First-principles data

Calculations on the recoil ejection of Ge from the surface of fluorinated rutile GeO2(110), with 5.6 terminal F and 5.6 bridging F per nm² (kick along the outward normal to the Ge atom, which has 4 Ge-O and 2 Ge-F bonds to the surface and lies 1.96 Å below the highest atom, 1.07 nm² cell at 0 K) with DFT (r2SCAN) yield a mean Ge-O bond length between it and the substrate before the kick of 1.86 Å, a mean Ge-F bond length between it and the substrate before the kick of 1.92 Å, a net Bader charge of the kicked germanium atom prior to recoil of 2.46 e, a mean Bader charge on the bonded F neighbors before the kick of -0.66 e and a mean Bader charge on the bonded O neighbors before the kick of -1.20 e.